First-principles data

[PBEsol] NaTaO₃ with the perovskite structure, (001) film at -3% biaxial strain, space group Pna21, pseudocubic axes a ≤ b, single domain at 0 K and fixed strain (remark: the same calculation in r2SCAN+rVV10 missed its lab check; the cell is polar, so this may be a frozen ferroelectric's response; the soft mode is very sensitive to the pseudopotentials): lowest eigenvalue of ε(0) = 53.3, middle principal value of the diagonalised static permittivity tensor = 57.0, maximum static dielectric eigenvalue ε_max = 92.1
[LDA] anatase TiO2 with 1 Hf for Ti in 8 formula units, (101) film at -2% biaxial strain, space group Cm, the ideal anatase cell's axes, single domain at 0 K and fixed strain (remark: the same calculation in r2SCAN+rVV10 missed its lab check): lowest eigenvalue of ε(0) = 21.7, middle principal value of the diagonalised static permittivity tensor = 38.9, maximum static dielectric eigenvalue ε_max = 62.3